NaAg2TcCl8 (P2/m) by HSE06 -> computed band gap 0.32 eV
MoFeNiPt (I-4m2) by r²SCAN -> computed band gap 0.00 eV
NiIr3Sb8 (P2/m, #10) by r²SCAN -> computed band gap 0.00 eV
ZnS (P3m1, #156) by r²SCAN -> computed band gap 2.72 eV [experiment: ZnS (sphalerite, F-43m): band gap 3.54 eV (298 K)]